Calculated properties

compound & space group & case & theory & remark & result \\
\hline
adsorbed niobium cluster of 4 atoms on clean α-Al$_2$O$_3$(0001) & - & unreacted with the surface & rev-vdW-DF2 & the same calculation in r2SCAN+rVV10 missed its lab check; the flat form isn't level & energy of the heaped or upright form less the flat-lying form 0.82 eV \\
wz-ZnO:Na,In with 25% Na and 25% In as percentages of all cation sites & - & stress-free, one quasi-random Zn24Na12In12O48 cell & r2SCAN+rVV10 & - & volume per cation site 26.05 Å³; c/a ratio 1.452; mean internal parameter u 0.4151 \\
gas-phase oxidative addition of N$_2$H$_4$ to CuI to form Cu(NH$_2$)$_2$I & - & - & ωB97X-D3(BJ) & spin-contaminated; the path may end in a higher isomer of the product & reaction entropy at 298 K and 1 bar -129.7 J/(mol K); zero-point contribution to the reaction enthalpy -9.7 kJ/mol \\
hydroxylated (001) surface of anatase TiO$_2$ with 4.7 terminal OH groups per nm² & - & surface Ti atom (bonded to 6 O; 1.5 Å below the adsorbate-free surface's top heavy atom) beside reacted NF3 (split into NO (with O from the slab, with no bond to the surface) and 3 × F (on Ti)), coverage 0.78 per nm² & PBEsol ΔSCF on r2SCAN+rVV10 geometries & its lab check passed, but had no case like this; the real surface's full reconstruction is left out; its calibration, in a metal, may not carry over; other products may be lower; less sure for a transition metal in a compound & core-level Ti 2p3/2 binding energy (from the vacuum level of the adsorbate-free surface, calibrated to one measured line) 463.00 eV \\
2 × 1 H-covered (001) surface of cubic 3C-SiC & - & reaction AlCH3(g) + H* → AlH(CH3)* (insertion in a surface bond) at a surface Si atom, 1.52 nm² cell & r2SCAN+rVV10 & - & Al-Si distance at the transition state (a bond that the reaction forms) 2.49 Å; Al-H distance at the transition state (a bond that the reaction forms) 1.65 Å; Si-H distance at the transition state (a bond that the reaction breaks) 1.85 Å; lower bound on the transition state's imaginary frequency 594 cm-1 \\
Si-Si bond breaking in Si(OH)F-Si by F⁻/NH$_4$⁺ in water, edge site, ten-atom Si cage with H termination, (100)-face cluster model & - & 3 further explicit waters, etchant at 1 mol/L, its parts already together, associative path & ωB97M-V/SMD//B3LYP-D4 & this method missed its lab check & electronic energy of the product complex relative to the separated reactants -130.7 kJ/mol \\
Si(111) with a full monolayer of F, one bound to each top Si atom & - & Al atom (in C2H6AlCl; bonded to 2 C and Cl, and to F of the surface) of reacted AlMe2Cl (turned into C2H6AlClF (with F from the slab, on Si)), coverage 0.87 per nm² & r2SCAN on r2SCAN+rVV10 geometries & an idealized termination; other products may be lower & Bader charge of Al (ground state) 2.32 e; Bader charge of Al (with the core hole, counting its charge) 2.44 e; adsorbate's gain of Bader electrons with the core hole (which overstates the charge transfer) 0.19 \\
a-In-Ga-O (cation ratio In:Ga = 2:1) & - & O atom (of a hydroxyl; neighbours Ga at 1.95 Å (which has 5 O), Ga at 2.03 Å (6 O), In at 2.32 Å (5 O); H at 0.994 Å; 0.99 Å from the defect) at interstitial H (charge +1; as a hydroxyl; nearest metals Ga at 2.5 Å, Ga at 2.6 Å, Ga at 2.6 Å, In at 2.8 Å and In at 2.9 Å), 1 eV broadening, energy scale calibrated to ZnO's measured peak & r2SCAN with a full core hole & not checked against measurements; a learned potential made the glass & peak cross-section of the O K-edge absorption (1st of 3 peaks) 1.25 Mb; peak cross-section of the O K-edge absorption (2nd of 3 peaks) 1.07 Mb; peak cross-section of the O K-edge absorption (3rd of 3 peaks) 1.04 Mb \\
densified amorphous SiO2 & - & reaction Si-O + H2 → Si-H + H-O of one molecule with one Si-O bond, mean over 3 typical bonds & r2SCAN on r2SCAN+rVV10 geometries & barely checked against measurements; the glass is a bond-switching model; probably about 0.2 eV too low, to judge by coupled cluster on molecules; at some sites a higher saddle may lie on the way & transition-state energy (relative to the free gas and the empty glass) 2.84 eV; activation barrier (from the molecule's lowest state beside the bond) 2.60 eV \\
the reaction CC(CF3)O* → CF3CO* + C* on Rh(100) & - & - & harmonic transition-state theory on r2SCAN+rVV10//rev-vdW-DF2 & the same calculation in rev-vdW-DF2 missed its lab check on barriers & log10 of the forward rate constant in s⁻¹ (200 °C) 5.6; log10 of the forward rate constant in s⁻¹ (300 °C) 6.9; log10 of the forward rate constant in s⁻¹ (400 °C) 7.8; log10 of the backward rate constant in s⁻¹ (300 °C, per site at unit coverages) -5.2 \\
SiH$_4$ adsorbed on Br-precovered (6.5 nm⁻²) Si-terminated NbSi$_2$(10$\bar{1}$2) & - & 1.53 nm² cell & optB88-vdW//rev-vdW-DF2 & the same calculation in rev-vdW-DF2 missed its lab check on clean surfaces; the surface itself rearranges & adsorption energy (negative if bound) -0.28 eV \\
bare tetragonal W2N(001), of the β-Mo2N type & - & ordered monolayer of the amine C12H27N (R-NH2 → RNH2*, R = dodecyl), 3.64 molecules per nm², 2 per cell & rev-vdW-DF2 & - & number of gauche bonds in the tails 0 per cell; mean number of bonds to the surface 1 per molecule; mean bond length from the molecule's N to the surface's W 2.26 Å \\
hydroxylated monoclinic HfO$_2$($\bar{1}$11) (2.3 terminal and 2.3 bridging OH per nm²) with OH replaced by Cl at 3.1 per nm² & - & recoil ejection of HfCl2 from the surface, kick along the outward normal to the group HfCl2 as a whole with ligands that it shared with its neighbours, which has 5 Hf-O and 3 Cl-Hf bonds to the surface and whose Hf lies 1.83 Å below the highest atom, 1.31 nm² cell at 0 K & r2SCAN+rVV10 on r2SCAN geometries & not checked against measurements & frozen-atom removal energy (to take neutral HfCl2 far away with every atom frozen) 20.34 eV \\
adsorbate-free Ag(111) surface & - & ordered monolayer of the carboxylic acid C13H10O2 (R-COOH → RCOO* + ½ H2, R = biphenyl-4-yl), 4.63 molecules per nm², 2 per cell & r2SCAN+rVV10 on rev-vdW-DF2 geometries & this kind of calculation missed its lab check; such changes were mostly too negative & change in work function on coating -0.81 eV \\
ScAl$_7$N$_8$ & #8 & K$_{Al}$ center, an ordered alloy, on the 2a site with 4 N neighbours at a mean 1.91 Å, with the pure elements as reservoirs & HSE06 hybrid DFT & a lower state may be missing; not checked against measurements & formation energy with Fermi level in mid gap 7.28 eV; most stable charge with Fermi level in mid gap -2 e; formation energy with Fermi level at valence band top (charge 0) 9.00 eV; formation energy with Fermi level at valence band top (charge -1) 10.51 eV; formation energy with Fermi level at valence band top (charge -2) 12.62 eV \\
zinc-blende AlP & F-43m & Cu on Al's site & HSE06 hybrid DFT & - & distance from the Cu atom to its nearest neighbour, P (charge 0) 2.30 Å; displacement of the Cu atom from the lattice site (charge 0) 0.09 Å; distance from the Cu atom to its nearest neighbour, P (charge -2) 2.31 Å; displacement of the Cu atom from the lattice site (charge -2) 0.01 Å \\
(0001) surface of LaF$_3$ & - & reaction La(NH2)2* + F* + NH3(g) → La(NH2)3* + HF(g) at a top La atom (originally bonded to 9 F), 1.33 nm² cell & r2SCAN+rVV10 & not checked against measurements; a state may be metastable & reaction energy of the ligand's uptake 1.84 eV \\
diamond (C) & - & (Al$_{C}$–Be$_{C}$) defect complex, charge +1, spin 1, about C3v symmetry, nucleus: Be with 6 C at 1.66 to 1.85 Å and 1 Al at 1.94 Å, part of the defect, 3.46 Å from the atom with the most spin & r2SCAN on HSE06 geometries & - & isotropic ⁹Be hyperfine coupling a 0.81 MHz; axial ⁹Be hyperfine coupling b (A∥ = a + 2b) 0.08 MHz; quadrupole coupling eQVzz/h of ⁹Be 1.10 MHz; net spin on the atom (in its Voronoi cell) 0.017 electrons \\
CH3NCHC(CH2)OH adsorbed on Ni/Si-terminated NiSi(010) (axes b < a < c) & - & - & RPBE//rev-vdW-DF2 & the same calculation in rev-vdW-DF2 missed its lab check on binding energies & harmonic free energy of adsorption at 10 Pa (200 °C) 0.25 eV; harmonic free energy of adsorption at 10 Pa (300 °C) 0.55 eV; harmonic free energy of adsorption at 10 Pa (400 °C) 0.86 eV \\
gaseous SiH3(CH2SiMe3) & - & name: (trimethylsilylmethyl)silane & binary-encounter-Bethe (BEB) theory on G0W0 levels//ωB97X-D3(BJ) & not checked against measurements & total electron-impact ionization cross section at 100 eV 19.6 Å²; total electron-impact ionization cross section at 200 eV 14.9 Å²; total electron-impact ionization cross section at 500 eV 8.49 Å²; total electron-impact ionization cross section at 1000 eV 5.07 Å² \\
single Au atom adsorbed at an A-type, square-microfaceted step of Re(0001) & - & - & transition-state theory on PBEsol with r2SCAN+rVV10's prefactor & the same calculation in r2SCAN+rVV10 missed its lab check on barriers & rate per path of descending the step by a hop (25 °C) 3.5e+08 s⁻¹; rate per path of descending the step by a hop (100 °C) 1.8e+09 s⁻¹; rate per path of descending the step by a hop (250 °C) 1.2e+10 s⁻¹; rate per path of descending the step by a hop (400 °C) 3.3e+10 s⁻¹ \\
Si DB backed by three Si atoms near the Si(001)/Si$_2$N$_2$O interface & - & 1.0 Å into the Si from interface 2, total charge 0, reaction: Si• + H2O → Si-OH + H & r2SCAN meta-GGA & one path at one site in one model; the bonds that change differ from those named; the released atom ends up bonded, not free; not checked against measurements & energy of the transition state relative to the neutral dangling bond alone and H2O in the gas 1.13 eV; energy of the final state relative to the neutral dangling bond alone and H2O in the gas -0.11 eV \\
adsorbate-free Ir(111) surface & - & ordered monolayer of the thiol C7H8S (R-SH → RS* + ½ H2, R = benzyl), 4.49 molecules per nm², 2 per cell & rev-vdW-DF2 & - & mean number of bonds to the surface 3 per molecule; mean bond length from the molecule's S to the surface's Ir 2.54 Å \\
amorphous indium gallium zinc oxide with an atomic ratio of In:Ga:Zn = 1:3:2 & - & In atom (with a share of the trapped electrons; neighbours O at 2.20, 2.23, 2.25 and 2.27 Å; nearest metal Ga at 2.69 Å; 4.38 Å from the defect) at interstitial H (charge -1; as a hydroxyl; nearest metals Ga at 2.4 Å, Ga at 2.7 Å, Ga at 2.7 Å, Zn at 2.7 Å and Zn at 2.7 Å) & HSE06 ΔSCF on r2SCAN geometries & not checked against measurements; a learned potential made the glass; metals trap two of the electrons, and in HSE06 such forms are almost never as stable as charge +1; includes a lasting rearrangement of the glass; without the cell's charged background, about 0.2 eV higher per unit of positive charge & core-level In 3d binding-energy shift (relative to its element's mean in the defect-free film) -0.02 eV \\